Computed values

r²SCAN+rVV10 run on m-ZrO2 (100) slab in vacuum (P21/c, 6 cation layers), with 2 NH3 taken up on each face per 28 Å² cell (remark: not checked against measurements) finished: surface stress f along the 5.23 Å cell axis (f > 0 for tension) = -0.36 N/m, diagonal component of the surface stress tensor perpendicular to the 5.23 Å lattice vector (tension taken as positive) = 0.34 N/m, absolute off-diagonal component of the surface stress tensor, with one axis along the 5.23 Å cell edge = 0.00 N/m